First-principles data

r²SCAN+rVV10 predicts that N_{i} in 1T-hafnium disulfide has a shortest N–S bond length, q = +1 of 1.64 angstrom, a shortest N–S bond length, q = 0 of 1.67 angstrom and a shortest N–S bond length, q = -1 of 1.69 angstrom.